First-principles data

compound; space group; system; functional; result
Ti5Pt3; P63/mcm; (0001) surface; GGA-PBEsol; electron work function 3.9 eV
monoclinic Mg₂Nb₂O₇; C2/c; -; HSE06 hybrid DFT; formation energy -2.8 eV per atom
monoclinic BaF₆Te; P2₁; gap: G0W0; the Bethe-Salpeter equation (on r²SCAN's bands); "Bethe-Salpeter binding energy Eb of the first singlet exciton 1.750 eV; energy of the first bright exciton relative to the lowest singlet exciton 0.000 meV; offset above S1 of the lowest singlet exciton that is not optically dark 0.000 meV; total oscillator strength f_tot of the first bright exciton 1.45 per nm³; f_osc (first bright exciton, optimal polarization) 4.3 per nm³; singlet–triplet exchange splitting of the lowest exciton 1302.8 meV"
cubic Fe₂GaMo₃N; Fd3̄m; -; r2SCAN meta-GGA; "density 9.17 g/cm^3; formation energy ΔEcp relative to the most competing phases -16 meV atom⁻¹; cohesive energy of the solid 5.11 eV per atom; DOS(EF) 0.17 per eV per atom"